{"formula": "NiCo3", "sg": "I4/mmm, no. 139", "case": "under 2 GPa", "xc": "rMS-RPBEl", "density of states within about 0.2 eV of the Fermi level [states/eV per atom]": 0.750, "mean Fermi velocity [10⁵ m/s]": 3.690, "spin polarisation near the Fermi level [%]": -62.89, "largest spin moment on one atom [μB]": 1.840}
{"formula": "Co8W3Nb", "sg": "P-4m2, no. 115", "xc": "HSE12", "calculated band gap [eV]": 0.00}
{"formula": "Fe2ScBa3O9", "sg": "P-3m1, no. 164", "xc": "CHGNet 0.3.0 (machine-learned potential)", "elastic constant C44 [GPa]": 42.36, "Poisson's ratio (Hill average)": 0.304, "longitudinal speed of sound in a polycrystal [km/s]": 5.295, "transverse speed of sound in a polycrystal [km/s]": 2.810, "elastic Debye temperature [K]": 392.0}
{"formula": "ordered Cd0.2Zn0.8O", "sg": "Immm, no. 71", "xc": "HSE06 hybrid DFT", "calculated band gap [eV]": 1.97}
{"formula": "Sn4CSi3", "sg": "Amm2, no. 38", "case": "biaxially strained by +1% in the (001) plane", "xc": "GFN1-xTB (tight binding)", "volume [Å³ per atom]": 23.3}
{"formula": "Al5Ni4Ta", "sg": "P4/mmm, no. 123", "xc": "GGA-PBEsol", "elastic constant C33 [GPa]": 225.3, "elastic constant C44 [GPa]": 127.1, "Poisson's ratio (Hill average)": 0.289, "longitudinal speed of sound in a polycrystal [km/s]": 6.270, "transverse speed of sound in a polycrystal [km/s]": 3.413, "elastic Debye temperature [K]": 486.9}
{"formula": "In8Rh4Ru2SrBa", "sg": "P2/m, no. 10", "xc": "r2SCAN meta-GGA", "energy of formation [eV per atom]": -0.37}
{"formula": "scheelite-type YVO4", "sg": "I41/a", "case": "+2.4% biaxial strain in the (100) plane", "xc": "HSE06 hybrid DFT", "calculated band gap [eV]": 4.44, "measured": "unstrained YVO4 (I41/amd): optical gap = 4.0 eV (absorption edge, approximate)"}
{"formula": "ZnBr2", "case": "2D form", "xc": "DFT-LDA", "mean in-plane Young's modulus of the sheet [N/m]": 40.27}
{"formula": "TaPbNO2", "sg": "Imma, no. 74", "xc": "HSE06 hybrid DFT", "density [g/cm³]": 10.84, "mean distance to the nearest neighbour [Å]": 2.182, "lattice constant a [Å]": 5.767, "lattice constant b [Å]": 7.981, "lattice constant c [Å]": 5.781, "mean distance from the Pb site to its 12 nearest neighbours [Å]": 2.865}
{"formula": "Mn6O", "sg": "P-31m, no. 162", "case": "-0.75% [11-20] uniaxial strain", "xc": "DFT-LDA", "density of states within about 0.2 eV of the Fermi level [states/eV per atom]": 1.141}
{"formula": "Cd3Zn3SSe5", "sg": "P3m1", "xc": "r2SCAN meta-GGA", "hole mass (harmonic mean over directions) [m_e]": 0.381}